First-principles data

When Ru at the [1-10]-tilt Σ3 (111) symmetric grain boundary in bcc W (1.44 at/nm² of solute) is calculated with DFT-PBEsol (remark: the same calculation in r2SCAN missed its lab check), the segregation energy from its most stable site in bulk W (negative if bound) (most stable site) is -1.47 eV.